Computed values

Crystal & Symmetry & System & Method & Valence band maximum below the vacuum level [eV] \\
\hline
PtYSb & F-43m, #216 & (110)-oriented surface, slab thickness = 4.6 Å & HSE06 & 3.6 \\
Al2NP & R3m, #160 & (11-20)-oriented surface, slab thickness = 5.2 Å & PBE & 5.2 \\